Calculated properties

According to RPBE, the antiphase boundary on (1 1 1) with displacement vector 1/2[1 -1 0] in L12 Al3Sc (remark: not checked against measurements) has an APB energy of 0.486 J/m².
According to PBEsol, the a fault with a vector of about [0.6 -0.7 0.5], which began as the Ir-rich antiphase boundary on (2 1 0) with displacement vector 1/2[1 -1 1] in CsCl-type IrAl (remark: not checked against measurements; it slid to another displacement vector as it relaxed) has an antiphase boundary energy at the chemical potential of elemental Al of 2.526 J/m².
According to r2SCAN, the W-rich antiphase boundary on (0 0 1) with displacement vector 1/3[0 0 -1] in C11b WSi2 (remark: not checked against measurements) has an antiphase boundary energy at the chemical potential of elemental Si of 1.471 J/m².
At the PBEsol level, the Al-rich antiphase domain boundary on (1 1 1), displacement 1/2[1 -1 1], in CsCl-type OsAl (remark: not checked against measurements) shows an antiphase boundary energy at the chemical potential of elemental Al of -0.045 J/m².
At the RPBE level, the antiphase boundary on (0 1 1) with displacement vector 1/2[1 0 0] in fluorite CoSi2 (remark: not checked against measurements) shows an APB energy of 0.344 J/m².
At the RPBE level, the 1/2[1 -1 1](3 1 0) antiphase boundary in CsCl-type RuAl (remark: not checked against measurements) shows an APB energy of 0.668 J/m².
At the PBEsol level, the a fault with a vector of about [0.66 -0.34 0.19], which began as the Al-rich antiphase boundary on (1 1 1) with displacement vector 1/2[1 -1 1] in CsCl-type RhAl (remark: not checked against measurements; it slid to another displacement vector as it relaxed) shows an antiphase boundary energy at the chemical potential of elemental Al of 0.208 J/m².